Calculated properties

BaAgSi [Immm], neutral Si-on-Ag antisite, 24-atom cell / TM / mean density of states in a window of roughly ±0.4 eV centred on E$_F$ 0.589 states/eV per atom
WPd$_4$ [I4/m] / PBEsol / mean density of states in a window of roughly ±0.4 eV centred on E$_F$ 0.695 states/eV per atom
Sc$_6$In$_2$O [Fm$\bar{3}$m] / HSE06 / mean density of states in a window of roughly ±0.4 eV centred on E$_F$ 0.845 states/eV per atom
A15 Nb$_3$Ir, lutetium on the niobium site (LuNb), 1 in every 24 substituted / optB86b-vdW / mean density of states in a window of roughly ±0.4 eV centred on E$_F$ 0.753 states/eV per atom
Ta$_2$NbSb [P4$_2$/mmc], neutral tantalum antisite on the niobium site (TaNb), 32-atom host supercell / r2SCAN+rVV10+SOC / mean density of states in a window of roughly ±0.4 eV centred on E$_F$ 0.494 states/eV per atom
Sr$_{16}$Cu$_{15}$Pd [P$\bar{6}$m2] / AM05 / mean density of states in a window of roughly ±0.4 eV centred on E$_F$ 0.513 states/eV per atom
CrGa$_4$ [R$\bar{3}$m], cobalt on the chromium site (CoCr), 1 in every 5 substituted / PBEsol / mean density of states in a window of roughly ±0.4 eV centred on E$_F$ 0.300 states/eV per atom
NbPt$_7$ [C2/m], neutral missing platinum atom (VPt) (next to 1 Nb and 11 Pt), 32-atom host supercell / PBEsol / mean density of states in a window of roughly ±0.4 eV centred on E$_F$ 0.866 states/eV per atom
In$_4$NP$_2$As [Pmm2], sulfur on the nitrogen site (SN), 1 in every 4 substituted / BLYP / mean density of states in a window of roughly ±0.4 eV centred on E$_F$ 0.112 states/eV per atom
Cu$_4$BiP$_{10}$ [R3m] / HSE06 / mean density of states in a window of roughly ±0.4 eV centred on E$_F$ 0.138 states/eV per atom
Ti3Ir2NiGaSi2 [Amm2] / r²SCAN / mean density of states in a window of roughly ±0.4 eV centred on E$_F$ 0.601 states/eV per atom / Hill shear modulus 87.87 GPa / Young's modulus (Voigt–Reuss–Hill average) 230.2 GPa / formation energy referenced to the P$\bar{6}$2m phases of Ti$_3$Ir$_2$NiGa$_3$ and Ti$_3$Ir$_2$NiSi$_3$ -11.93 meV/atom / polycrystalline Poisson's ratio ν (Hill average) 0.310 / polycrystalline P-wave velocity 5.836 km s⁻¹
NiAuSn$_4$ [P4/mmm], neutral tin antisite on the gold site (SnAu), 24-atom host supercell / r²SCAN / mean density of states in a window of roughly ±0.4 eV centred on E$_F$ 0.454 states/eV per atom
SrMg2YAu4 [R-3m] / HSE06 / mean density of states in a window of roughly ±0.4 eV centred on E$_F$ 0.437 states/eV per atom
Sr2Pd3AuGa4 [P-4m2] / r2SCAN+SOC / mean density of states in a window of roughly ±0.4 eV centred on E$_F$ 0.478 states/eV per atom
Ta$_2$MoSi$_2$C$_5$ [P3m1], neutral carbon antisite on the molybdenum site (CMo), 40-atom host supercell / r2SCAN+SOC / mean density of states in a window of roughly ±0.4 eV centred on E$_F$ 0.345 states/eV per atom
Co$_6$NiCu$_3$ [P3m1], palladium on the copper site (PdCu) (site 1 of 3), 11.1% Pd-doped / r2SCAN+rVV10 / mean density of states in a window of roughly ±0.4 eV centred on E$_F$ 0.717 states/eV per atom / spin polarisation of the electronic states near the Fermi level -61.85 % / total spin magnetic moment of the cell 34.88 μ_B / maximum spin magnetic moment on a single atom 1.953 μ_B
L11 PtCu [R-3m], Sn substituting for Pt, 25% Sn / r²SCAN / mean density of states in a window of roughly ±0.4 eV centred on E$_F$ 0.303 states/eV per atom
YScAgCu [P4mm], neutral Sc vacancy, 32-atom cell / HSE06 / mean density of states in a window of roughly ±0.4 eV centred on E$_F$ 0.604 states/eV per atom
Nb$_3$WMn$_8$ [P3m1], iron on the manganese site (FeMn) (site 2 of 4), 1 in every 24 substituted / HSE06 (remark: doubtful: the cell isn't fully relaxed) / mean density of states in a window of roughly ±0.4 eV centred on E$_F$ 0.541 states/eV per atom / spin polarisation of the electronic states near the Fermi level 35.48 % / total spin magnetic moment of the cell 70.99 μ_B / maximum spin magnetic moment on a single atom 3.884 μ_B
ScZn$_2$Ga [P4/mmm], tin on the gallium site (SnGa), 1 in every 8 substituted / LDA / mean density of states in a window of roughly ±0.4 eV centred on E$_F$ 0.524 states/eV per atom
Mn2AsSb [P-6m2], Bi substituting for Sb, 25% Bi / LDA / mean density of states in a window of roughly ±0.4 eV centred on E$_F$ 0.864 states/eV per atom / spin polarisation of the electronic states near the Fermi level -31.97 % / total spin magnetic moment of the cell 20.74 μ_B / maximum spin magnetic moment on a single atom 2.590 μ_B
BaAl2Sn2 [I4/mmm] / vdW-DF2 / mean density of states in a window of roughly ±0.4 eV centred on E$_F$ 0.357 states/eV per atom
Sn$_4$S$_3$SeTe$_4$ [P3m1] / optB86b-vdW / mean density of states in a window of roughly ±0.4 eV centred on E$_F$ 0.339 states/eV per atom
Ni$_8$InSn$_2$ [Immm], neutral missing nickel atom (VNi) (11-fold site), 33-atom host supercell / r2SCAN-L / mean density of states in a window of roughly ±0.4 eV centred on E$_F$ 0.932 states/eV per atom